{"formula": "Ru", "sg": "P63/mmc", "case": "Ta-C pair (Ta on Ru's site and interstitial C), 96-site supercell, 2.12 Å apart, sharing 4 host neighbours, C beside 5 Ru", "xc": "r²SCAN", "relaxation volume difference ΔΩ_rel (pair minus sum of isolated defects) [Å3]": -0.2, "greatest distance moved by a host atom [Å]": 0.14, "Bader charge on Ta [e]": 1.45, "shortest Ta-Ru interatomic distance [Å]": 2.59, "off-center displacement of Ta [Å]": 0.13, "Bader charge on C [e]": -0.98}
{"formula": "cubic Mo", "sg": "#229", "case": "substitutional-interstitial Ta-H pair (Ta on the Mo site), separated by 1.90 Å, 2 host atoms adjacent to both, 3 Mo around H, 108-site supercell", "xc": "r²SCAN", "relaxation volume difference ΔΩ_rel (pair minus sum of isolated defects) [Å3]": 0.0, "greatest distance moved by a host atom [Å]": 0.09, "Bader charge on Ta [e]": 0.68, "shortest Ta-Mo interatomic distance [Å]": 2.73, "off-center displacement of Ta [Å]": 0.05, "Bader charge on H [e]": -0.56}
{"formula": "Ir", "sg": "Fm-3m", "case": "C-F pair (interstitial C and F off-centre on a vacant Ir site), 108-site supercell, 1.33 Å apart, sharing 3 host neighbours, C beside 3 Ir, F beside 12 Ir", "xc": "r²SCAN", "relaxation volume difference ΔΩ_rel (pair minus sum of isolated defects) [Å3]": -1.8, "greatest distance moved by a host atom [Å]": 0.10, "Bader charge on C [e]": 0.29, "shortest C-Ir interatomic distance [Å]": 1.94, "Bader charge on F [e]": -0.75, "shortest F-Ir interatomic distance [Å]": 2.66}